compound, space group, functional, remark, energy of mixing from Nb3Si2 and Ta3Si2 in the P4/mbm structure [meV/atom]
Ta2NbSi2, P4/mbm, HSE06, doubtful: it includes the strain energy of another functional's geometry, 16.30